First-principles data

With r²SCAN, we obtain for La1 O1 Y2 Zr1 (P4/mmm, no. 123) a D(E) averaged from about 0.2 eV below to about 0.2 eV above E_F of 1.022 states/eV per atom, a ħω_p (directional average) of 3.540 eV, an ab-plane unscreened plasma frequency of 3.354 eV, a Drude ħω_p (c-axis component) of 3.884 eV, a ⟨ρλ⟩ (orientational average) of 14.74 10⁻¹⁶ Ω m² and a ρ_0λ within the basal plane of 18.70 10⁻¹⁶ Ω m².

Calculations on In3 Pd2 (P-3m1, no. 164) (uniaxial [0001] strain of -2.4%) with BLYP yield a D(E) averaged from about 0.2 eV below to about 0.2 eV above E_F of 0.319 states/eV per atom, a total energy per atom referenced to zero strain of 3.611 meV atom⁻¹ and a uniaxial tensile stress (negative in compression) of -2.041 GPa.

Calculations on Al2 Fe1 Mn1 (P4/mmm, no. 123) (+1% equibiaxial strain in (100)) with r²SCAN yield a D(E) averaged from about 0.2 eV below to about 0.2 eV above E_F of 0.624 states/eV per atom, an average Fermi velocity of 4.053 10⁵ m/s, a spin polarisation near the Fermi level of -46.99 %, a largest single-site spin moment (m_max) of 3.492 Bohr magnetons, a total energy per atom referenced to zero strain of 6.101 meV atom⁻¹ and an avg. in-plane stress (+ = tension) of 5.827 GPa.

With GGA-PBEsol, we obtain for B2 Co2 La1 (I4/mmm, no. 139) (at 3 GPa) a cell volume per atom of 13 Å³ per atom.

Calculations on Ga1 N1 Ti2 (R-3m, no. 166) (at 20 GPa) with r²SCAN (remark: without LO-TO splitting) yield a highest-frequency Γ mode without LO–TO splitting of 670 cm⁻¹.

Calculations on CdGeP2 chalcopyrite (uniaxial [001] strain of -1.5%) with HSE yield a theoretical smallest direct gap of 1.673 eV, a total energy per atom referenced to zero strain of 0.969 meV atom⁻¹ and a uniaxial tensile stress (negative in compression) of -0.901 GPa. Measurements on unstrained CdGeP2 (chalcopyrite, I-42d) find a band gap of 1.8 eV (298 K).

Calculations on Ba2PdLi (R3m) with r²SCAN yield a D(E) averaged from about 0.2 eV below to about 0.2 eV above E_F of 0.953 states/eV per atom and an average Fermi velocity of 2.955 10⁵ m/s.

Calculations on LaAuZnGa2 (I-4m2) (on the lattice of LaCuZnGa2) with GGA-PBEsol yield a resistivity ρ at 300 K of 15 μΩ·cm.